LiMnVO4 (space group Imma) was studied in r2SCAN+U, where its lesser of the donor's d share of the valence edge and the acceptor's d share of the conduction edge equals 48 %.

NaFeNbO4 (space group Cm, monoclinic) was studied in r2SCAN+U, where its lesser of the donor's d share of the valence edge and the acceptor's d share of the conduction edge equals 69 %.